First-principles data

The reaction Ru(C6H6)(chd·H)* + H2 → RuH(C6H6)(chd·H)* + H* (with that H on an atom that held the fragment) on amorphous HfO2 surface with an OH density of 6.7 nm⁻² and chemisorbed O-Ru(C6H6)(chd·H)* formed when Ru(C6H6)(chd) reacts at O-H* with H transferred to the chd ligand (in-plane cell area 1.19 nm²) was studied in HSE06-D3(BJ)//r2SCAN+rVV10 (remark: not checked against measurements; a barrierless path may exist; a lower path may exist; one patch of a glass that a learned potential made), where its activation barrier relative to the adsorbed state equals 1.81 eV and its transition-state energy relative to the separated reactants equals 1.65 eV.
Within rev-vdW-DF2//r2SCAN+rVV10, the reaction O-[C3H9Si]* + NiCp2 → O-Ni(C5H5)* + [C3H9Si]C5H5 (NiCp2 = bis(cyclopentadienyl)nickel) at a full inhibitor layer of (dimethylamino)trimethylsilane (bound by SiMe3(NMe2) + H* → SiC3H9* + C2H7N; 2.8 per nm²) on amorphous SiO2 with 4.1 OH per nm² (1.45 nm² cell) (remark: not checked against measurements; its electronic state is in doubt; one patch of a glass that a learned potential made; the slab has a lower form) is found to have a ΔE, separated reactants → adsorbed products of 1.91 eV.
The reaction Co(C5H5)* + H2 → CoH* + CpH on amorphous Si3N4 with 4.3 NH2 and 4.3 NH per nm², carrying the product of N-H* + CoCp2 → N-Co(C5H5)* + CpH (1.16 nm² cell) was studied in rev-vdW-DF2//r2SCAN+rVV10 (remark: not checked against measurements; a bond of the adsorbed molecule is much longer than in the gas; includes a rearrangement of the surface; its edge-sharing tetrahedra may be unusually reactive; one patch of a glass that a learned potential made; the precursor's own reaction is doubtful; the reference surface relaxed to a lower form; the slab has a lower form), where its activation barrier relative to the adsorbed state equals 0.65 eV.
The reaction Ru(EtCp)2 → C14H17Ru* + H* (by C-H scission; Ru(EtCp)2 = bis(ethylcyclopentadienyl)ruthenium) at a full inhibitor layer of butyltrihydroxysilane (bound by Si(nBu)(OH)3 → SiC4H11O3* + ½ H2; 5.4 per nm²), less one molecule per cell, on Cu (111), bare (in-plane cell area 1.48 nm²) was studied in r2SCAN+rVV10 (remark: not checked against measurements; the inhibitors move aside, over an unknown barrier; the reference layer relaxed to a lower form), where its ΔE, separated reactants → adsorbed products equals 1.96 eV.
The reaction [C6H6N]* + GaCl3 → Cl* + [C6H6N]GaCl2 at a full inhibitor layer of aniline (bound by aniline + OH* → C6H6N* + H2O; 4.5 per nm²), less one molecule per cell, on amorphous Al2O3 with 7.2 OH per nm² (1.11 nm² cell) was studied in ωB97M-V//r2SCAN+rVV10 (remark: not checked against measurements; one patch of a glass that a learned potential made; the slab has a lower form), where its reaction energy from the separated reactants to the separated products equals 0.35 eV.
MoCl5 adsorbed on a full inhibitor layer of butanethiol (bound by BuSH → C4H9S* + ½ H2; 6.1 per nm²), less one molecule per cell, on W (110), bare (in-plane cell area 1.48 nm²) was studied in r2SCAN+rVV10 (remark: it binds more strongly between the inhibitors; the adsorbed precursor is ionized, so this holds only at about one per cell; the reference layer relaxed to a lower form), where its minimum Cl(molecule)–H(inhibitor) distance equals 2.68 angstrom, its vertical distance of the precursor's Mo above the undisturbed layer's highest heavy atom equals 1.5 angstrom and its Bader charge of the adsorbate equals -0.82 e.
Within r2SCAN+rVV10, the reaction [C4H10O3Si]H* + Hf(NMe2)4 → [C4H10O3Si]Hf(NMe2)3* + HNMe2 (Hf(NMe2)4 = tetrakis(dimethylamido)hafnium) at a full inhibitor layer of butyltrihydroxysilane (bound by Si(nBu)(OH)3 → SiC4H11O3* + ½ H2; 5.1 per nm²), less one molecule per cell, on Ru (0001), bare (in-plane cell area 1.57 nm²) (remark: not checked against measurements; a product has no bond to the surface, and might desorb; the reference layer relaxed to a lower form) is found to have a ΔE, separated reactants → adsorbed products of -0.57 eV and a reaction energy from the separated reactants to the separated products of -0.18 eV.
Within transition-state theory on rev-vdW-DF2//r2SCAN+rVV10, the reaction HfCl4 → HfCl3* + Cl* at a full inhibitor layer of pyridine (bound by pyridine → pyridine*; 1.9 per nm²) on disordered RuO2 layer on Ru(0001), with 3.8 OH per nm² (a model of ruthenium's native oxide) (1.57 nm² cell, gas at 10 Pa) (remark: not checked against measurements; an upper limit; its electronic state is in doubt; one patch of a glass that a learned potential made; the reference layer relaxed to a lower form; with estimated vibrations) is found to have a log10 of the net rate per site in s⁻¹ at 150 °C, ignoring competing reactions of 4.2, a log10 of the net rate per site in s⁻¹ at 250 °C, ignoring competing reactions of 4.1 and a log10 of the net rate per site in s⁻¹ at 350 °C, ignoring competing reactions of 4.0.